Computed values

According to PBE, Ga5AlP2As4 (space group R3) (at 2 GPa) has a mean atomic volume of 22.3 Å³/atom.
At the PBEsol level, ordered In₀.₅Sc₀.₅N (space group Pna2₁) (uniaxial [100] strain of +2.4%) shows a mean atomic volume of 14.8 Å³/atom.
According to PBEsol, LuYAu₆ (space group R-3m) has a mean atomic volume of 19.2 Å³/atom.
At the PBEsol level, ordered ZnSe₀.₄Te₀.₆ (space group I-4m2) shows a mean atomic volume of 25.7 Å³/atom.